GaN, lithium–hydrogen defect pair (Li$_{\mathrm{Ga}}$–H$_{\mathrm{i}}$), charge +1, spin 1, about Cs symmetry, nucleus: Ga with 4 N at 1.91 to 1.96 Å, 3.84 Å from the atom with the most spin, mean of 2 alike / HSE06 (remark: the isotropic part lacks core polarization) / isotropic hf interaction constant a of ⁶⁹Ga -6.85 MHz / Ga-69 dipolar hyperfine constant A$_{dip}$ (A∥ = A$_{iso}$ + 2A_dip) 0.59 MHz